Simulation summary

According to r2SCAN+rVV10, RbCmCl4 (space group P-1, No. 2) has an electron DOS effective mass of 28 m₀, an effective density of states at the conduction band edge at 300 K of 3.6e+21 per cm³, an energy difference from the first conduction band to the next with the same spin of 0.04 eV, a mh of 5.8 m₀, a density of states effective mass of holes of 7.3 m₀ and an effective density of states at the valence band edge at 300 K of 5e+20 per cm³.

According to r2SCAN+rVV10, AuTcBr6 (space group C2/m, No. 12) has an electron DOS effective mass of 5.7 m₀, an effective density of states at the conduction band edge at 300 K of 3.4e+20 per cm³, an energy difference from the first conduction band to the next with the same spin of 0.00 eV, a mh of 2.0 m₀, a density of states effective mass of holes of 2.9 m₀ and an effective density of states at the valence band edge at 300 K of 1.3e+20 per cm³.

At the r2SCAN+rVV10 level, Ba3O2Br2 (space group C2/m, No. 12) shows an electron DOS effective mass of 1.3 m₀, an effective density of states at the conduction band edge at 300 K of 3.7e+19 per cm³, a CB1–CB2 separation of 0.51 eV, a mh of 5.1 m₀, a density of states effective mass of holes of 13 m₀ and an effective density of states at the valence band edge at 300 K of 1.2e+21 per cm³.

According to r²SCAN, CdBeS2 (space group P-4m2) has an electron DOS effective mass of 0.26 m₀, an effective density of states at the conduction band edge at 300 K of 3.3e+18 per cm³, a CB1–CB2 separation of 1.11 eV, a mh of 0.79 m₀, a density of states effective mass of holes of 1.6 m₀ and an effective density of states at the valence band edge at 300 K of 5.3e+19 per cm³.

At the r2SCAN+rVV10 level, Cs2PdPt2S4 (space group Fmmm, No. 69) shows an electron DOS effective mass of 2.2 m₀, an effective density of states at the conduction band edge at 300 K of 8e+19 per cm³, a CB1–CB2 separation of 0.78 eV, a mh of 1.6 m₀, a density of states effective mass of holes of 1.5 m₀ and an effective density of states at the valence band edge at 300 K of 4.4e+19 per cm³.

At the r²SCAN level, AgSO4 (space group I-4, No. 82) shows an electron DOS effective mass of 6.1 m₀, an effective density of states at the conduction band edge at 300 K of 3.8e+20 per cm³, a mh of 7.4 m₀, a density of states effective mass of holes of 8.6 m₀, an effective density of states at the valence band edge at 300 K of 6.3e+20 per cm³ and a splitting between the top valence band and the next same-spin band of 0.52 eV.

According to r2SCAN+rVV10, Rb3Pr2AcTe6 (space group C2/m, No. 12) has an electron DOS effective mass of 1.2 m₀, an effective density of states at the conduction band edge at 300 K of 3.4e+19 per cm³, a CB1–CB2 separation of 0.24 eV, a mh of 0.66 m₀, a density of states effective mass of holes of 1.2 m₀ and an effective density of states at the valence band edge at 300 K of 3.4e+19 per cm³.

According to r2SCAN+U, Zn2Fe7O12 (space group I41/amd) has an electron DOS effective mass of 1.1 m₀, an effective density of states at the conduction band edge at 300 K of 2.8e+19 per cm³, an energy difference from the first conduction band to the next with the same spin of 0.02 eV, an absolute energy difference between the majority- and minority-spin conduction band edges of 1.93 eV, a mh of 6.0 m₀ and a density of states effective mass of holes of 3.8 m₀.

At the r2SCAN+rVV10 level, Cs2Li2NpSe4 (space group C2/m, No. 12) shows an electron DOS effective mass of 9.4 m₀, an effective density of states at the conduction band edge at 300 K of 7.2e+20 per cm³, an energy difference from the first conduction band to the next with the same spin of 0.01 eV, a mh of 3.4 m₀, a density of states effective mass of holes of 4.2 m₀ and an effective density of states at the valence band edge at 300 K of 2.2e+20 per cm³.

At the r²SCAN level, AgAuS2 (space group P21/c, No. 14) shows an electron DOS effective mass of 1.1 m₀, an effective density of states at the conduction band edge at 300 K of 3e+19 per cm³, a CB1–CB2 separation of 0.00 eV, a mh of 0.79 m₀, a density of states effective mass of holes of 1.3 m₀ and an effective density of states at the valence band edge at 300 K of 3.8e+19 per cm³.

At the r2SCAN+rVV10 level, BaCeCl6 (space group C2/m, No. 12) shows an electron DOS effective mass of 40 m₀, an effective density of states at the conduction band edge at 300 K of 6.4e+21 per cm³, a CB1–CB2 separation of 0.14 eV, a mh of 2.3 m₀, a density of states effective mass of holes of 3.6 m₀ and an effective density of states at the valence band edge at 300 K of 1.7e+20 per cm³.

At the r²SCAN level, Pr3ReO7 (space group Cmcm) shows an electron DOS effective mass of 5.6 m₀, an effective density of states at the conduction band edge at 300 K of 3.3e+20 per cm³, an energy difference from the first conduction band to the next with the same spin of 0.64 eV, a mh of 3.7 m₀, a density of states effective mass of holes of 5.0 m₀ and an effective density of states at the valence band edge at 300 K of 2.8e+20 per cm³.